DFT-r2SCAN predicts that MgNi3P2 [Pmmn, no. 59] has a volumetric mass density of 5.81 g/cm³, a formation energy ΔEcp relative to the most competing phases of 6 meV atom⁻¹, an E_coh of 4.34 eV/atom and a total DOS at the Fermi energy of 0.61 per eV per atom. DFT-r2SCAN predicts that Ba3MgTe4 [Pnma, no. 62] has a volumetric mass density of 4.75 g/cm³, a formation energy ΔEcp relative to the most competing phases of 54 meV atom⁻¹ and an E_coh of 3.92 eV/atom. r2SCAN+U predicts that BaLaV2O6 [P4_2/mmc, no. 131] has a volumetric mass density of 6.49 g/cm³ and a formation energy ΔEcp relative to the most competing phases of 28 meV atom⁻¹. r2SCAN+U gives MgV3Si2O8 [Cmcm] a volumetric mass density of 4.35 g/cm³ and a formation energy ΔEcp relative to the most competing phases of 19 meV atom⁻¹. DFT-r2SCAN gives Mg2ZrCr [P4/nmm, no. 129] a volumetric mass density of 3.93 g/cm³, a formation energy ΔEcp relative to the most competing phases of 25 meV atom⁻¹, an E_coh of 3.14 eV/atom and a total DOS at the Fermi energy of 0.41 per eV per atom. DFT-r2SCAN predicts that Sc8Ti10N21 [Cm, no. 8] has a volumetric mass density of 4.40 g/cm³, a formation energy ΔEcp relative to the most competing phases of 51 meV atom⁻¹, an E_coh of 6.47 eV/atom and a total DOS at the Fermi energy of 0.09 per eV per atom. DFT-r2SCAN predicts that InMoO [P-3] has a volumetric mass density of 7.57 g/cm³, a formation energy ΔEcp relative to the most competing phases of 69 meV atom⁻¹, an E_coh of 4.63 eV/atom and a total DOS at the Fermi energy of 0.31 per eV per atom. DFT-r2SCAN predicts that AgZn2F6 [P2_1/c, no. 14] has a volumetric mass density of 5.19 g/cm³ and an E_coh of 3.37 eV/atom. r2SCAN+U gives CuHgO2 [P2_1/c, no. 14] a volumetric mass density of 9.46 g/cm³ and a formation energy ΔEcp relative to the most competing phases of 42 meV atom⁻¹. DFT-r2SCAN gives Li2Mn4GaGe [P4/mmm] a volumetric mass density of 5.48 g/cm³, a formation energy ΔEcp relative to the most competing phases of 93 meV atom⁻¹, an E_coh of 3.03 eV/atom and a total DOS at the Fermi energy of 0.23 per eV per atom. DFT-r2SCAN gives Ti7Mn4Co4Ga [P-43m, no. 215] a volumetric mass density of 7.05 g/cm³, a formation energy ΔEcp relative to the most competing phases of 77 meV atom⁻¹, an E_coh of 4.47 eV/atom and a total DOS at the Fermi energy of 0.30 per eV per atom. DFT-r2SCAN gives La2Fe3Sn5 [Pmma, no. 51] a volumetric mass density of 7.27 g/cm³, a formation energy ΔEcp relative to the most competing phases of 48 meV atom⁻¹, an E_coh of 4.22 eV/atom and a total DOS at the Fermi energy of 0.38 per eV per atom. DFT-r2SCAN gives ZnInHfN3 [Pm] a volumetric mass density of 8.37 g/cm³, a formation energy ΔEcp relative to the most competing phases of 64 meV atom⁻¹, an E_coh of 4.85 eV/atom and a total DOS at the Fermi energy of 0.07 per eV per atom. r2SCAN+U+rVV10 gives LiV2OF7 [P-4c2, no. 116] a volumetric mass density of 3.26 g/cm³ and a formation energy ΔEcp relative to the most competing phases of 89 meV atom⁻¹. r2SCAN+U+rVV10 gives Cu2CoSbO5 [C2/m] a volumetric mass density of 5.93 g/cm³ and a formation energy ΔEcp relative to the most competing phases of 88 meV atom⁻¹. r2SCAN+rVV10 gives SmPtGeBr7 [Cmcm, no. 63] a volumetric mass density of 5.02 g/cm³ and a formation energy ΔEcp relative to the most competing phases of 129 meV atom⁻¹. DFT-r2SCAN gives Cu2ZrO3 [P1] a volumetric mass density of 5.53 g/cm³, a formation energy ΔEcp relative to the most competing phases of 60 meV atom⁻¹ and an E_coh of 5.73 eV/atom. r2SCAN+U predicts that Fe2V2O7 [Fdd2, no. 43] has a volumetric mass density of 3.75 g/cm³. DFT-r2SCAN predicts that TaCuSi [Pnma] has a volumetric mass density of 10.96 g/cm³, a formation energy ΔEcp relative to the most competing phases of 15 meV atom⁻¹, an E_coh of 5.93 eV/atom and a total DOS at the Fermi energy of 0.09 per eV per atom. DFT-r2SCAN predicts that Y3WN5 [C2/m, no. 12] has a volumetric mass density of 6.64 g/cm³, a formation energy ΔEcp relative to the most competing phases of 186 meV atom⁻¹ and an E_coh of 6.28 eV/atom. r2SCAN+U predicts that chromous oxide [Cccm, no. 66] has a volumetric mass density of 4.80 g/cm³. r2SCAN+U gives Cu6SnO8 [Fm-3m] a volumetric mass density of 5.41 g/cm³ and a formation energy ΔEcp relative to the most competing phases of 57 meV atom⁻¹. r2SCAN+rVV10 gives BiMoS3 [P2_1, no. 4] a volumetric mass density of 6.18 g/cm³, a formation energy ΔEcp relative to the most competing phases of 88 meV atom⁻¹, an E_coh of 4.21 eV/atom and a total DOS at the Fermi energy of 0.35 per eV per atom. r2SCAN+rVV10 predicts that NiAgZnBi2 [P1, no. 1] has a volumetric mass density of 9.50 g/cm³, a formation energy ΔEcp relative to the most competing phases of 67 meV atom⁻¹, an E_coh of 3.01 eV/atom and a total DOS at the Fermi energy of 0.27 per eV per atom.